DFT results

Crystal	Space group	Method	Average distance from the Sc site to its first coordination shell [Å]
SbSc3Se6	P2_1/m, No. 11	r²SCAN+D3(BJ)	2.699